First-principles data

Within PBE, ordered Hf0.75Ti0.25O2 (C222, no. 21) (remark: doubtful: it includes the strain energy of another functional's geometry) is found to have a formation energy referenced to the I41/amd phases of TiO2 and HfO2 of 12.57 meV/atom.